formula & system & functional & remark & r(O-W) [Å] & distance from adsorbate O to the bonded surface Ir atom [Å] & vertical position with respect to the top non-H surface atom prior to adsorption [Å] \\
\hline
bare Ir(111) & O atom (in Cl3OW; bonded to W, and to Ir of the surface) of reacted WOCl4 (split into Cl3OW (on Ir) and Cl (on Ir)), coverage 0.98 per nm² & r2SCAN+rVV10 & other products may be lower & 1.78 & 2.08 & 2.1 \\